Calculated properties

[r2SCAN ΔSCF on r2SCAN+rVV10 geometries] clean W(110) surface, surface W atom (bonded to 10 W, and to Ru of the adsorbate; 0.1 Å above the adsorbate-free surface's top heavy atom) beside intact adsorbed RuCp2, coverage = 0.88/nm2 (remark: its lab check passed, but had no case like this; partly dissociated, with a bond stretched by over 18%): binding energy Eb of the tungsten 4f7/2 level with respect to the Fermi energy after calibration to one experimental line = 31.29 eV, W 4f7/2 core-level shift with respect to the substrate line = -0.10 eV, initial-state contribution to the substrate-referenced tungsten 4f7/2 binding-energy shift = 0.05 eV, relaxation contribution to the W 4f7/2 chemical shift with respect to the substrate peak = -0.15 eV